{"compound": "polar orthorhombic (Pca21) Hf0.5Zr0.5O2 with Ba on 3.12% of the cation sites and compensating vacancies on 1.56% of the O sites", "system": "(001) film at -1% biaxial strain, one quasi-random Zr16Hf15BaO63 cell, uniform polarization reversal with oxygen crossing the cation planes, through Pbcm", "method": "DFT (LDA)", "remark": "the same calculation in r2SCAN+rVV10 missed its lab check; real films switch at far lower fields", "intrinsic coercive field from the maximum slope of the switching path, forward [MV/cm]": 19.0, "Ec,int from the path's maximum slope, backward direction [MV/cm]": 21.3}
{"compound": "wurtzite AlN with Ca on 8.33% of the cation sites and Ti on 8.33% of the cation sites", "system": "(0001) film at -1% biaxial strain, one quasi-random Al40Ca4Ti4N48 cell, uniform polarization reversal through the layered hexagonal structure", "method": "r2SCAN+rVV10", "remark": "this method missed its lab check; real films switch at far lower fields", "intrinsic coercive field from the maximum slope of the switching path, forward [MV/cm]": 36.9, "Ec,int from the path's maximum slope, backward direction [MV/cm]": 35.8}